At the GFN1-xTB (tight binding) level, WS3 in P6/mmm, #191 (at 3 GPa) shows a volume per atom of 26.7 Å³/atom.